| compound | theory | remark | log10 of the forward rate coefficient in s⁻¹ at 200 °C | log10 of the forward rate coefficient in s⁻¹ at 300 °C | log10 of the forward rate coefficient in s⁻¹ at 400 °C | base-10 logarithm of the per-site reverse rate constant in s⁻¹ at 300 °C and unit coverages |
|---|---|---|---|---|---|---|
| Ru(CO)₂* → Ru(CO)* + CO* on Ru(101̄5) | harmonic transition-state theory on optB88-vdW//rev-vdW-DF2 | the same calculation in rev-vdW-DF2 missed its lab check on barriers | 12.1 | 12.2 | 12.2 | 11.6 |